At the r²SCAN level, an O atom (bonded to 4 Zn; 3.71 Å from the defect) at interstitial H (charge -1; as H on metal; nearest metals Zn at 1.5 Å, Zn at 1.8 Å, Zn at 2.1 Å, Zn at 2.7 Å and Zn at 3.1 Å) in amorphous indium-zinc oxide (1:3 In:Zn) (remark: not checked against measurements; a learned potential made the glass; usually not the lowest form at this charge; without the cell's charged background, about 0.2 eV higher per unit of positive charge; with the core hole its sign may differ) shows an O 1s binding energy shift without final-state effects, relative to the O average in the defect-free film of -0.04 eV and a change in the atom's initial-state O 1s binding energy on introducing the defect of -0.07 eV.
At the r²SCAN level, an O atom (bonded to 2 In and 1 Ga; 3.68 Å from the defect) at interstitial H (charge +1; as a hydroxyl; nearest metals In at 2.7 Å, In at 2.8 Å, Zn at 2.9 Å, Zn at 2.9 Å and Ga at 3.1 Å) in amorphous In-Ga-Zn oxide (In:Ga:Zn = 1:1:2) (remark: not checked against measurements; a learned potential made the glass; without the cell's charged background, about 0.2 eV higher per unit of positive charge; with the core hole its sign may differ) shows an O 1s binding energy shift without final-state effects, relative to the O average in the defect-free film of -0.09 eV and a change in the atom's initial-state O 1s binding energy on introducing the defect of 0.07 eV.
According to r²SCAN, an O atom (bonded to 3 In and 1 Zn; 3.03 Å from the defect) at interstitial H (charge +1; as a hydroxyl; nearest metals In at 2.7 Å, In at 2.8 Å, Zn at 2.8 Å, In at 2.9 Å and In at 3.1 Å) in amorphous In-Zn oxide (In:Zn = 2:1) (remark: not checked against measurements; a learned potential made the glass; without the cell's charged background, about 0.2 eV higher per unit of positive charge; with the core hole its sign may differ) has an O 1s binding energy shift without final-state effects, relative to the O average in the defect-free film of -0.14 eV and a change in the atom's initial-state O 1s binding energy on introducing the defect of 0.05 eV.
According to r²SCAN, an O atom (bonded to 1 In and 2 Ga; 3.24 Å from the defect) at an O vacancy (charge 0; the missing O was bonded to 2 Ga and 1 Zn; nearest metals Ga at 1.6 Å, Ga at 1.7 Å, Zn at 2.7 Å, Ga at 3.4 Å and Zn at 3.5 Å) in amorphous In-Ga-Zn-O (In:Ga:Zn = 2:3:1) (remark: not checked against measurements; a learned potential made the glass; with the core hole its sign may differ) has an O 1s binding energy shift without final-state effects, relative to the O average in the defect-free film of -0.37 eV and a change in the atom's initial-state O 1s binding energy on introducing the defect of -0.14 eV.
According to r²SCAN, an O atom (bonded to 3 Ga; 3.67 Å from the defect) at an O vacancy with two H 4.2 and 7.2 Å away (charge +2; as one H on metal and a hydroxyl; the missing O was bonded to 3 Ga; the metals nearest to the vacant site are Ga at 1.9 Å, Ga at 2.2 Å, Ga at 2.3 Å, Ga at 3.0 Å and Ga at 3.0 Å) in amorphous In-Ga oxide (In:Ga = 1:5) (remark: not checked against measurements; a learned potential made the glass; without the cell's charged background, about 0.2 eV higher per unit of positive charge; with the core hole its sign may differ) has an O 1s binding energy shift without final-state effects, relative to the O average in the defect-free film of 0.94 eV and a change in the atom's initial-state O 1s binding energy on introducing the defect of 0.09 eV.
At the r²SCAN level, an O atom (bonded to 2 In and 1 Ga; 2.96 Å from the defect) at interstitial H (charge -1; as a hydroxyl; nearest metals Ga at 2.4 Å, Ga at 2.4 Å, Ga at 2.5 Å, Ga at 2.7 Å and In at 2.9 Å) in amorphous In-Ga oxide (In:Ga = 1:2) (remark: not checked against measurements; a learned potential made the glass; metals trap two of the electrons, and in HSE06 such forms are almost never as stable as charge +1; includes a lasting rearrangement of the glass; without the cell's charged background, about 0.2 eV higher per unit of positive charge; with the core hole its sign may differ) shows an O 1s binding energy shift without final-state effects, relative to the O average in the defect-free film of -0.44 eV and a change in the atom's initial-state O 1s binding energy on introducing the defect of -0.23 eV.
According to r²SCAN, an O atom (bonded to 4 Zn; 2.71 Å from the defect) at an O vacancy holding two H (charge +2; as one H on metal and a hydroxyl; the missing O was bonded to 1 Ga and 3 Zn; nearest metals Ga at 1.7 Å, Zn at 2.3 Å, Zn at 2.8 Å, Zn at 3.0 Å and Zn at 3.4 Å) in amorphous gallium-zinc oxide (1:2 Ga:Zn) (remark: not checked against measurements; a learned potential made the glass; without the cell's charged background, about 0.2 eV higher per unit of positive charge; with the core hole its sign may differ) has an O 1s binding energy shift without final-state effects, relative to the O average in the defect-free film of -0.42 eV and a change in the atom's initial-state O 1s binding energy on introducing the defect of 0.28 eV.
At the r²SCAN level, an O atom (bonded to 4 In; 3.35 Å from the defect) at interstitial H (charge -1; as H on metal; nearest metals In at 1.9 Å, In at 1.9 Å, In at 3.2 Å, In at 3.2 Å and In at 3.5 Å) in amorphous In-Zn oxide (In:Zn = 5:1) (remark: not checked against measurements; a learned potential made the glass; usually not the lowest form at this charge; includes a lasting rearrangement of the glass; without the cell's charged background, about 0.2 eV higher per unit of positive charge; with the core hole its sign may differ) shows an O 1s binding energy shift without final-state effects, relative to the O average in the defect-free film of 0.13 eV and a change in the atom's initial-state O 1s binding energy on introducing the defect of -0.22 eV.